Na2O (Fm-3m), (110) surface by r²SCAN => specific surface energy 0.60 J/m²